{"compound": "interstitial Ti in amorphous Zr41Si11N48", "system": "largest interstitial voids as initial sites, relaxed, arithmetic mean over sites", "method": "r2SCAN", "remark": "a learned potential made the glass", "Bader charge of Ti at rest [e]": 1.54, "atoms-in-molecules (AIM) volume of Ti at its stable site [Å3]": 10.5, "magnetic moment on Ti at its relaxed site [Bohr magnetons]": 0.1, "relaxed NN distance around Ti [Å]": 1.97}
{"compound": "wurtzite AlN", "space_group": "P63mc", "system": "(Ti_Al + Mg_Al) complex, charge 0, atom: Ti with 4 N at 1.87 to 1.94 Å, part of the defect", "method": "r2SCAN", "ground-state q_Bader(Ti) [e]": 1.99}
{"compound": "bare (100) face of TiN", "system": "surface Ti atom (bonded to 5 N, and to C of the adsorbate; 0.1 Å below the adsorbate-free surface's top heavy atom; one of 4 alike) beside intact adsorbed CoCp(CO)2, adsorption density 0.86 nm⁻²", "method": "r²SCAN on r²SCAN+rVV10 geometries", "remark": "partly dissociated, with a bond stretched by over 18%", "Bader atomic charge q(Ti) in the electronic ground state [e]": 1.84, "Q_Bader of Ti (final state, incl. core-hole charge) [e]": 1.47}
{"compound": "bare TiO2 anatase (101) surface", "system": "surface Ti atom (bonded to 5 O, and to N of the adsorbate; 0.7 Å below the adsorbate-free surface's top heavy atom; one of 2 alike) beside intact adsorbed SiMe2(NMe2)2, adsorption density 0.86 nm⁻²", "method": "r²SCAN on r²SCAN+rVV10 geometries", "Bader atomic charge q(Ti) in the electronic ground state [e]": 2.29}